crystal, case, theory, remark, largest displacement of O from its ideal site [Å]
rock-salt MgO with 1 Zr for Mg and 2 Li for Mg in 16 formula units, "lowest arrangement found, stress-free, space group Cm", r2SCAN+rVV10, not checked against measurements, 0.07
"(Zn, W) co-doped rutile TiO2 with 1 Zn and 1 W on Ti sites in 16 formula units", "lowest arrangement found, stress-free, space group Fmm2", r2SCAN+rVV10, not checked against measurements, 0.16
"Zn-substituted SrHfO3 perovskite (1 Zn replacing Hf, 1 O vacancy, 8-f.u. cell)", "lowest arrangement found, stress-free, space group P1", r2SCAN+rVV10, not checked against measurements, 0.46